Calculations on Cs4PoS (space group P4/mmm, No. 123) with r2SCAN+rVV10 shifted to the HSE06 gap yield a computed excess of the optical onset over the energy gap of 0.57 eV, a lowest photon energy with direct absorption coefficient α_dir ≥ 10 μm⁻¹ of 3.22 eV, a direct absorption coefficient at 589 nm of 0.00 per μm and an ideal solar conversion efficiency of a 0.5 micron thick PV cell without phonon-assisted absorption of 7.9 %. With r2SCAN+rVV10 shifted to the HSE06 gap, we obtain for Cs3Zr2I9 (space group P63/mmc) a computed excess of the optical onset over the energy gap of 0.19 eV, a lowest photon energy with direct absorption coefficient α_dir ≥ 10 μm⁻¹ of 1.38 eV, a direct absorption coefficient at 589 nm of 1.1 per μm and an ideal solar conversion efficiency of a 0.5 micron thick PV cell without phonon-assisted absorption of 18.8 %. Calculations on PrZn3As3 (space group P6_3/mmc, No. 194) with r2SCAN shifted to the HSE06 gap (remark: 4f levels left out) yield a computed excess of the optical onset over the energy gap of 1.18 eV, a lowest photon energy with direct absorption coefficient α_dir ≥ 10 μm⁻¹ of 1.83 eV, a direct absorption coefficient at 589 nm of 23 per μm and an ideal solar conversion efficiency of a 0.5 micron thick PV cell without phonon-assisted absorption of 3.2 %. Calculations on Tl3VCl6 (space group P2_1/c, No. 14) with r2SCAN+U+rVV10 shifted to the HSE06 gap yield a computed excess of the optical onset over the energy gap of 0.14 eV, a lowest photon energy with direct absorption coefficient α_dir ≥ 10 μm⁻¹ of 4.53 eV, a direct absorption coefficient at 589 nm of 0.00 per μm and an ideal solar conversion efficiency of a 0.5 micron thick PV cell without phonon-assisted absorption of 7.2 %.